single NO molecule on a free-standing h-BN monolayer containing a ten-atom hole of two fused rings, with one H on each of its 8 rim atoms, the relaxed defect's two sides differ, and one is called the upper by HSE06-D3(BJ) on r2SCAN+rVV10 geometries (remark: r2SCAN+rVV10 missed its lab check on the few such cases measured; partly strain, at r2SCAN+rVV10's lattice constant) => energy at the translocation transition state relative to the isolated gas species and membrane 0.197 eV, barrier to pass through the sheet from its deepest physisorption well 0.337 eV
free-standing porous graphene (ten atoms of two edge-sharing hexagons removed, all 8 rim atoms singly H-terminated) with one H2S molecule on it by HSE06-D3(BJ) on r2SCAN+rVV10 geometries (remark: r2SCAN+rVV10 missed its lab check on the few such cases measured; a lower path may be missing; partly strain, at r2SCAN+rVV10's lattice constant) => energy at the translocation transition state relative to the isolated gas species and membrane 0.44 eV, permeation barrier height E(TS) − E(physisorbed) 0.71 eV